DFT results

compound & functional & remark & migration barrier of the Zn_Ru–V_Ru complex in the [1$\bar{2}$10] direction [eV] & migration barrier of the Zn_Ru–V_Ru complex in the [10$\bar{1}$$\bar{2}$] direction [eV] \\
\hline
Zn diffusion along the (10-11)[1-210] symmetric tilt grain boundary in hcp Ru & r²SCAN & this method missed its lab check & 1.87 & 2.54 \\